tetragonal ZrO2 (P42/nmc) (clamped to the polar phase's (111) plane at -3% biaxial strain, in its own lowest orientation) was studied in r²SCAN+rVV10 (remark: the tetragonal cell is distorted, and is tetragonal only on average), where its volume per cation site equals 34.89 Å³ and its mean in-plane stress (positive if tensile) equals 1.7 GPa.